When a neutral boron vacancy defect (Vac_B) in rhodium boride RhB (space group P63/mmc) (32-atom simulation cell) is calculated with DFT (PBEsol), the mean outward shift of the defect site's first shell of neighbours is -0.023 Å and the largest shift of a host atom is 0.157 Å.
When the (11-20) surface of Cd3S2Se (space group P-3m1) (7.7 Å film) is calculated with r2SCAN+D4, the electron affinity is 4.74 eV.
We ran PBE+D3 on a (001) film of NaTl (about 8 Å thick) and found that its density of states within about 0.2 eV of the Fermi level is 0.666 states/eV per atom.
When LaYSi (space group I4/mmm) is calculated with DFT (PBEsol), the bulk modulus is 59 GPa.
When ZrAsPS6 (space group Pm) is calculated with DFT (PBE), the formation energy is -0.57 eV per atom.
We ran SevenNet-0 (machine-learned potential) on Cd3Mg2ZnS4Se2 (space group P3m1) and found that its formation energy is -0.88 eV per atom.
We ran DFT (PBE) on the (11-20) surface of Li3InGa (space group R3m) (4.5 Å film) (remark: doubtful: it includes the strain energy of another functional's geometry) and found that its surface energy is 0.69 J/m².
When the (010) face of ordered NbAs0.5P0.5 (space group Imm2) (8.5 Å thick) is calculated with DFT (PBEsol), the density of states within about 0.2 eV of the Fermi level is 0.719 states/eV per atom.
When As2S3 (space group P-1) is calculated with DFT (LDA), the electron effective mass is 0.60 electron masses.
We ran rVV10 on the (100) face of FeB-type TiSi (space group Pnma) (9.7 Å thick) (remark: doubtful: it includes the strain energy of another functional's geometry) and found that its surface energy is 2.53 J/m².
When the (100) face of strontium gold silicide SrAuSi3 (space group I4mm) (4.4 Å thick) is calculated with DFT (r2SCAN), the work function is 4.08 eV.
When GeBiSbTe4 (space group R3m) is calculated with optB88-vdW, the formation energy is -0.16 eV per atom.
When ordered Ge0.5Si0.5O2 (space group C2) is calculated with DFT (PBEsol), the formation energy is -2.14 eV per atom.
We ran DFT (LDA) on a neutral aluminum vacancy defect (Vac_Al) in indium aluminum sulfide InAlS3 (space group R-3) (pure-element reservoirs, 30-atom supercell) (remark: doubtful: it includes the strain energy of another functional's geometry) and found that its formation energy is 5.03 eV.
When an ultrathin sheet of titanium tin sulfide TiSnS4 (space group P2/m) (2 ML) is calculated with PBE+D3(BJ), the cleavage energy is 0.42 J/m².
We ran DFT (PBEsol) on ordered ZnSe0.4Te0.6 (space group R3m) and found that its formation energy is -0.47 eV per atom.